First-principles data

1. bare W(110), HfCl4 adsorbed on a full inhibitor layer of imidazole (bound by imidazole → C3H3N2* + ½ H2; 6.1 per nm²), 1.48 nm² cell, gas at 10 Pa: transition-state theory on r2SCAN+rVV10 (remark: not checked against measurements; with estimated vibrations) log10(equilibrium coverage) of the molecularly adsorbed species at 250 °C, as a fraction of sites and with reactions neglected -3.7
2. clean (111) facet of Cu, HfCl4 adsorbed on a full inhibitor layer of 1,2-ethanedithiol (bound by ethanedithiol → C2H5S2* + ½ H2; 6.1 per nm²), less one molecule per cell,, 1.48 nm² cell, gas at 10 Pa: transition-state theory on r2SCAN+rVV10 (remark: not checked against measurements; the reference layer relaxed to a lower form; with estimated vibrations) log10(equilibrium coverage) of the molecularly adsorbed species at 250 °C, as a fraction of sites and with reactions neglected -1.3
3. bare TiN(100), Mo(CO)6 adsorbed on a full inhibitor layer of acetic acid (bound by AcOH → C2H3O2* + ½ H2; 5.6 per nm²), less one molecule per cell,, 1.78 nm² cell, gas at 10 Pa: transition-state theory on rev-vdW-DF2//r2SCAN+rVV10 (remark: not checked against measurements; with estimated vibrations) log10(equilibrium coverage) of the molecularly adsorbed species at 250 °C, as a fraction of sites and with reactions neglected -9.2
4. amorphous HfO2 with 6.7 OH per nm², (cyclopentadienyl)tris(dimethylamido)hafnium adsorbed on a full inhibitor layer of 1-hexyne (bound by BuCCH + OH* → C6H9* + H2O; 5.0 per nm²), 1.19 nm² cell, gas at 10 Pa: transition-state theory on optB88-vdW//r2SCAN+rVV10 (remark: not checked against measurements; one patch of a glass that a learned potential made; with estimated vibrations) log10(equilibrium coverage) of the molecularly adsorbed species at 250 °C, as a fraction of sites and with reactions neglected -5.1
5. amorphous SiO2 with 4.1 OH per 100 Å² of surface, tricarbonyl(trimethylenemethane)ruthenium adsorbed on a full inhibitor layer of benzoic acid (bound by PhCOOH + OH* → C7H5O2* + H2O; 3.4 per nm²), less one molecule per cell,, 1.45 nm² cell, gas at 10 Pa: transition-state theory on ωB97M-V//r2SCAN+rVV10 (remark: not checked against measurements; one patch of a glass that a learned potential made; the slab has a lower form; with estimated vibrations) log10(equilibrium coverage) of the molecularly adsorbed species at 250 °C, as a fraction of sites and with reactions neglected -5.9
6. amorphous Si3N4 with 4.3 NH2 and 4.3 NH per nm², carrying the product of N-H* + Ru(acac)2(CO)2 → N-Ru(acac)(CO)2* + Hacac, H2 adsorbed, 2.33 nm² cell, gas at 10 Pa: transition-state theory on r2SCAN+rVV10 (remark: not checked against measurements; one patch of a glass that a learned potential made; the precursor's own reaction is doubtful; the slab has a lower form) log10(equilibrium coverage) of the molecularly adsorbed species at 250 °C, as a fraction of sites and with reactions neglected -6.7
7. clean (0001) facet of Ru, HfCl4 adsorbed on a full inhibitor layer of butylsilane (bound by SiH3(nBu) → SiC4H10* + H2; 6.3 per nm²), 1.57 nm² cell, gas at 10 Pa: transition-state theory on r2SCAN+rVV10 (remark: not checked against measurements; the reference layer relaxed to a lower form; with estimated vibrations) log10(equilibrium coverage) of the molecularly adsorbed species at 250 °C, as a fraction of sites and with reactions neglected -10.0
8. clean (110) facet of Mo, Mo(CO)6 adsorbed on a full inhibitor layer of hexafluoroacetylacetone (enol) (bound by Hhfac → C5HO2F6* + ½ H2; 2.6 per nm²), less one molecule per cell,, 1.54 nm² cell, gas at 10 Pa: transition-state theory on optB88-vdW//r2SCAN+rVV10 (remark: not checked against measurements; with estimated vibrations) log10(equilibrium coverage) of the molecularly adsorbed species at 250 °C, as a fraction of sites and with reactions neglected -5.6